* monoclinic Hg2Mn3O8 (C2/m), temp. 300 K: r²SCAN+U median free path (heat carriers) 24 nm, median speed (heat carriers) 2.5 km/s, median lifetime (heat carriers) 11 ps
* CdMn2O4 (I41/amd): r²SCAN+U nearest neighbours (Mn–O) 1.94 Å, nearest neighbours (Cd–O) 2.16 Å
* Ba2Mg2CuP3 (P63/mmc): r2SCAN meta-GGA volume 24 Å³/atom
* monoclinic BiSiF7 (P21), electrons as charge carriers: r²SCAN+SOC (remark: The electrons are so heavy that they may hop rather than move in bands, which the calculation assumes) Seebeck coefficient at 900 K (doping 1e+18 per cm³) -803 μV/K, Seebeck coefficient at 900 K (doping 1e+19 per cm³) -605 μV/K, Seebeck coefficient at 900 K (doping 1e+20 per cm³) -406 μV/K, Seebeck coefficient at 900 K (doping 1e+21 per cm³) -205 μV/K